Simulation summary

| formula | case | theory | remark | result |
|---|---|---|---|---|
| Ge(111), with one H on each top Ge atom | etch step (*Ge)GeH(OH)2 + HCl(g) → *GeH + GeHCl(OH)2(g) (HCl breaking the last Ge-Ge back bond), 1.25 nm² cell | transition-state theory on HSE06-D3(BJ)//r2SCAN+rVV10 | r2SCAN+rVV10 missed its lab check on barriers | log₁₀ of the barrier-crossing rate (s⁻¹ per free site) from the gas phase at 25 °C and 1 Torr -17.1; log₁₀ of the barrier-crossing rate (s⁻¹ per free site) from the gas phase at 250 °C and 1 Torr -8.8; log₁₀ of the barrier-crossing rate (s⁻¹ per free site) from the gas phase at 600 °C and 1 Torr -4.3; log10 of the forward rate constant (s⁻¹) at 25 °C, starting from the adsorbed reactant -13.3; log10 of the forward rate constant (s⁻¹) at 250 °C, starting from the adsorbed reactant -2.4; log10 of the forward rate constant (s⁻¹) at 600 °C, starting from the adsorbed reactant 3.4 |
| amorphous SiO2 with 1.4 free OH per nm² | etch step (*O)2Si(OH)2 + H2O(g) → (*O)Si(OH)3 + *OH (H2O breaking the Si-O back bond; once the site has reacted with 1 H2O), at the Si that starts bonded to O at 1.61, O at 1.62, O at 1.63 and O at 1.63 Å, whose 1.63 Å bond breaks, 1.45 nm² cell | transition-state theory on RPBE//r2SCAN+rVV10 | r2SCAN+rVV10 missed its lab check on barriers; a higher saddle may lie on the way; one patch of a glass that a learned potential made; one site of one small amorphous model; the surface is metastable, as it has a lower form | log₁₀ of the barrier-crossing rate (s⁻¹ per free site) from the gas phase at 25 °C and 1 Torr -19.1; log₁₀ of the barrier-crossing rate (s⁻¹ per free site) from the gas phase at 250 °C and 1 Torr -10.3; log₁₀ of the barrier-crossing rate (s⁻¹ per free site) from the gas phase at 600 °C and 1 Torr -5.5 |
| (0001)-oriented beta-Si3N4 with surface concentrations of 6.0 NH2/nm2 and 6.0 NH/nm2 | reaction N-Si(SiCl3)(NH2)2* + NH3 → N-Si(NH2)3* + SiHCl3 (co-reactant's ligand exchange; following N-H* + Si2Cl6 → N-Si(SiCl3)Cl2* + HCl and then N-Si(SiCl3)Cl2* + NH3 → N-Si(SiCl3)Cl(NH2)* + HCl and then N-Si(SiCl3)Cl(NH2)* + NH3 → N-Si(SiCl3)(NH2)2* + HCl; the grafted Si is bonded to one NH of the surface; SiCl3 = trichlorosilyl), periodic cell with a 1.50 nm² cross section | transition-state theory on rev-vdW-DF2//r2SCAN+rVV10 | r2SCAN+rVV10 missed its lab check on barriers | log10 of the barrier-crossing rate in s⁻¹ per vacant site from the gas phase at 100 °C and 1 Torr -2.4; log10 of the barrier-crossing rate in s⁻¹ per vacant site from the gas phase at 200 °C and 1 Torr -1.6; log10 of the barrier-crossing rate in s⁻¹ per vacant site from the gas phase at 300 °C and 1 Torr -1.1; log10 of the barrier-crossing rate in s⁻¹ per vacant site from the gas phase at 400 °C and 1 Torr -0.7; log_10 k(100 °C) for barrier crossing by the adsorbed reactant (k in s⁻¹) 2.7; log_10 k(200 °C) for barrier crossing by the adsorbed reactant (k in s⁻¹) 4.4 |
| clean GaAs(110), strained by +1.5% in its plane | reaction AsH3(g) → AsH2* + H* (dissociative adsorption; AsH2 goes to the Ga atom and H to the As atom) at two bonded surface atoms (bare Ga and bare As), 1.39 nm² cell | transition-state theory on HSE06-D3(BJ)//r2SCAN+rVV10 | r2SCAN+rVV10 missed its lab check on barriers | log10 r (r in s⁻¹ per free site), from the gas phase at 1 Torr and 400 °C -0.3; log10 r (r in s⁻¹ per free site), from the gas phase at 1 Torr and 550 °C 0.3; log10 r (r in s⁻¹ per free site), from the gas phase at 1 Torr and 700 °C 0.7; base-10 logarithm of the rate constant (s⁻¹) at 400 °C, with the adsorbed state as the initial state 3.9; base-10 logarithm of the rate constant (s⁻¹) at 550 °C, with the adsorbed state as the initial state 5.5; base-10 logarithm of the rate constant (s⁻¹) at 700 °C, with the adsorbed state as the initial state 6.5 |